{"formula": "amorphous phase of InGaZnO4 (3 K/ps quench)", "case": "Ga atom (neighbours O at 1.78, 1.81, 1.86 and 2.00 Å; nearest metal Ga at 2.76 Å; 3.74 Å from the defect) at an O vacancy (charge +2; the missing O was bonded to 2 In, 1 Ga and 1 Zn; nearest metals Zn at 2.0 Å, In at 2.4 Å, Ga at 2.6 Å, In at 2.8 Å and Zn at 3.2 Å)", "xc": "r2SCAN meta-GGA", "remark": "such values missed their lab check; a learned potential made the glass", "quadrupole coupling C_Q of ⁷¹Ga [MHz]": 34.2, "field-gradient asymmetry η": 0.74}